[a dielectric-dependent hybrid + spin-orbit coupling] SrZr0.5Ti0.5O3/KNbO3 on SrHf0.5Sn0.5O3(001) (remark: this method failed a lab check: barrier for electrons): conduction band offset (second layer relative to the first layer) = -1.25 eV
[HSE06 + spin-orbit coupling] Al₀.₈₁₂₅Ga₀.₁₈₇₅As₀.₄₃₇₅P₀.₅₆₂₅/AlₓGa₁₋ₓAs (x = 0.1875) heterojunction, pseudomorphic on GaAs(001): conduction band offset (second layer relative to the first layer) = 0.185 eV, valence band offset (first layer relative to the second layer) = -0.549 eV, calculated band gap of the first layer = 1.90 eV, calculated band gap of the second layer = 1.53 eV
[HSE06 + spin-orbit coupling] ZnₓCd₁₋ₓSe (x = 0.6875)/Hg₀.₁₂₅Zn₀.₅₆₂₅Cd₀.₁₈₇₅Mg₀.₁₂₅Se heterojunction, pseudomorphic on Zn₀.₇₅Cd₀.₂₅Se(001): conduction band offset (second layer relative to the first layer) = -0.152 eV, valence band offset (first layer relative to the second layer) = -0.0208 eV, calculated band gap of the first layer = 1.91 eV, calculated band gap of the second layer = 1.74 eV
[HSE06 + spin-orbit coupling] ZnSe/ZnS₀.₁₂₅Se₀.₅Te₀.₃₇₅ heterojunction, pseudomorphic on ZnSe(110): conduction band offset (second layer relative to the first layer) = 0.267 eV, valence band offset (first layer relative to the second layer) = -0.610 eV, calculated band gap of the first layer = 2.32 eV, calculated band gap of the second layer = 1.98 eV
[HSE06 + spin-orbit coupling] GaAs₁₋ₓSbₓ (x = 0.125)/InₓGa₁₋ₓP (x = 0.5) heterojunction, pseudomorphic on GaAs(001): conduction band offset (second layer relative to the first layer) = 0.211 eV, valence band offset (first layer relative to the second layer) = 0.672 eV, calculated band gap of the first layer = 1.06 eV, calculated band gap of the second layer = 1.94 eV
[HSE06 + spin-orbit coupling] InₓGa₁₋ₓSb (x = 0.0625)/InAs₁₋ₓSbₓ (x = 0.25) heterojunction, pseudomorphic on In₀.₀₆₂₅Ga₀.₉₃₇₅Sb(001): conduction band offset (second layer relative to the first layer) = -0.740 eV, valence band offset (first layer relative to the second layer) = 0.321 eV, calculated band gap of the first layer = 0.478 eV, calculated band gap of the second layer = 0.0585 eV
[HSE06 + spin-orbit coupling] Cd0.4375Mg0.5625S/MgS on Cd0.4375Mg0.5625S(110): conduction band offset (second layer relative to the first layer) = 0.669 eV, valence band offset (first layer relative to the second layer) = 0.394 eV, calculated band gap of the first layer = 3.27 eV, calculated band gap of the second layer = 4.33 eV
[HSE06 + spin-orbit coupling] Ge/Si heterojunction, pseudomorphic on Si₀.₆Ge₀.₄(001): conduction band offset (second layer relative to the first layer) = -0.641 eV, valence band offset (first layer relative to the second layer) = 0.841 eV, calculated band gap of the first layer = 0.660 eV, calculated band gap of the second layer = 0.860 eV; vs measured: the interface of Si with Ge: conduction band offset 0.16 eV (in size, electron affinity difference from n-n heterojunction barriers, thermal activation energy), valence band offset 0.17 eV (Ge's edge is the higher, Si overlayer on f substrate, photoemission)
[HSE06 + spin-orbit coupling] Hg0.3125Mg0.6875Se0.1875Te0.8125/MgTe on Hg0.625Zn0.375Te(001): conduction band offset (second layer relative to the first layer) = 1.07 eV, valence band offset (first layer relative to the second layer) = 0.367 eV, calculated band gap of the first layer = 1.59 eV, calculated band gap of the second layer = 3.02 eV
[a dielectric-dependent hybrid + spin-orbit coupling] β-In0.5Ga1.5O3/β-Al0.5Ga1.5O3 on β-Al0.25In0.25Ga1.5O3(001): conduction band offset (second layer relative to the first layer) = 0.622 eV, calculated band gap of the first layer = 4.58 eV, calculated band gap of the second layer = 5.20 eV
[HSE06 + spin-orbit coupling] ZnₓCd₁₋ₓSe (x = 0.1875)/Zn₀.₃₇₅Cd₀.₂₅Mg₀.₃₇₅S₀.₀₆₂₅Se₀.₉₃₇₅ heterojunction, pseudomorphic on InP(001): conduction band offset (second layer relative to the first layer) = 0.614 eV, valence band offset (first layer relative to the second layer) = 0.329 eV, calculated band gap of the first layer = 1.46 eV, calculated band gap of the second layer = 2.40 eV
[HSE06 + spin-orbit coupling] ZnₓCd₁₋ₓSe (x = 0.375)/Zn₀.₂₅Cd₀.₄₃₇₅Mg₀.₃₁₂₅S₀.₆₂₅Se₀.₁₈₇₅Te₀.₁₈₇₅ heterojunction, pseudomorphic on InP(001): conduction band offset (second layer relative to the first layer) = 0.370 eV, valence band offset (first layer relative to the second layer) = 0.0103 eV, calculated band gap of the first layer = 1.62 eV, calculated band gap of the second layer = 2.00 eV
[HSE06 + spin-orbit coupling] ZnₓMg₁₋ₓSe (x = 0.75)/Ge heterojunction, pseudomorphic on GaAs(110) (remark: this method failed a lab check: barrier for electrons): conduction band offset (second layer relative to the first layer) = -0.124 eV
[a dielectric-dependent hybrid + spin-orbit coupling] β-Ga2O3/β-Al0.5In0.5GaO3 on β-Al0.5In0.5GaO3(001): conduction band offset (second layer relative to the first layer) = 0.0885 eV, calculated band gap of the first layer = 4.70 eV, calculated band gap of the second layer = 4.66 eV
[HSE06 + spin-orbit coupling] ZnₓCd₁₋ₓSe (x = 0.4375)/Hg₀.₅Zn₀.₁₂₅Cd₀.₂₅Mg₀.₁₂₅S₀.₈₇₅Se₀.₁₂₅ heterojunction, pseudomorphic on InP(001): conduction band offset (second layer relative to the first layer) = -0.544 eV, valence band offset (first layer relative to the second layer) = 0.188 eV, calculated band gap of the first layer = 1.68 eV, calculated band gap of the second layer = 1.33 eV
[HSE06 + spin-orbit coupling] AlAs₁₋ₓSbₓ (x = 0.375)/AlAs heterojunction, pseudomorphic on GaAs₀.₆₂₅Sb₀.₃₇₅(001): conduction band offset (second layer relative to the first layer) = -0.223 eV, valence band offset (first layer relative to the second layer) = 0.492 eV, calculated band gap of the first layer = 1.47 eV, calculated band gap of the second layer = 1.74 eV